{"compound": "Ru(CH2C(CH)CH2) adsorbed on Ru(0001) precovered with 11.8 O per nm²", "system": "1.02 nm² of surface per periodic cell", "method": "RPBE//rev-vdW-DF2", "remark": "the same calculation in rev-vdW-DF2 missed its lab check on clean surfaces", "formation energy (against Ru(s), CH4(g) and H2(g)) [eV]": 7.72}